Crystal  Space group  Case  Method  Remark  Result
BaPbZr2O6  Pmm2  uniaxially strained by -1.5% along [001]  rVV10  doubtful  hole mass (harmonic mean over directions) 1.624 m_e
Mg3S2Se  I-4m2  -  DFT (PBEsol)  -  density 2.525 g/cm³; mean distance to the nearest neighbour 2.472 Å; lattice constant a 4.066 Å; lattice constant c 17.18 Å; mean distance from the Mg site to its 4 nearest neighbours 2.488 Å
AlB4Sb5  R3m  -  DFT (PBEsol)  -  formation energy 0.39 eV/atom
lead(II) selenate (PbSeO4)  C2/c  -  revPBE  doubtful  hole mass (harmonic mean over directions) 0.934 m_e